Computed values

| crystal | symmetry | system | functional | remark | result |
|---|---|---|---|---|---|
| Cd6HgS5Se2 | R3m | neutral S vacancy (site 4 of 5), 42-atom cell | LDA | - | calculated occupied-unoccupied gap 0.196 eV |
| monoclinic Ti₃GaAl₂ | C2/m | - | r²SCAN | - | volume 16 Å³/atom |
| W | - | Cd_{W} center, 1 in 32 | MACE-MPA-0 (machine-learned potential) | - | ΔE_sub 2.4 eV |
| monoclinic Ga₂Se₂S₃ | Cm | - | SCAN | - | calculated bandgap 2.3 eV |
| tetragonal Nb₈Rh | I4/mmm | (110) face, 13.7 Å film | PBEsol | - | surface energy 2.6 J/m2 |
| monoclinic ZrTi₇C₄ | Pm | V_{C}⁰ center (site 3 of 3), 36-atom cell, from the pure elements | PBEsol | - | ΔEf 3.1 eV |
| Ca3Pd2Ag | P4/mmm | Cu substituting for Ag, 1 in 4 | HSE06 | - | DOS within ~0.4 eV of EF 0.325 states/eV per atom |
| tetragonal CsRbCuAuCl₆ | I-4m2 | - | MACE-MPA-0 (machine-learned potential) | - | volume 30 Å³/atom |
| tetragonal Li₃PSe₄ | I-42m | - | HSE06+BSE | - | lowest direct exciton binding energy 0.629 eV |
| orthorhombic BiSeO₃Cl | P2₁2₁2₁ | - | r2SCAN+D3(BJ) | doubtful: it includes the strain energy of another functional's geometry | formation energy -1.1 eV per atom |
| orthorhombic WV₂IrO₈ | Imm2 | - | HSE06 | doubtful: it includes the strain energy of another functional's geometry | formation energy -2.0 eV per atom |
| orthorhombic Rh₅Ge₃ | Pbam | (100) face, 13.5 Å film | HSE06 | - | DOS within ~0.2 eV of EF 0.421 states/eV per atom |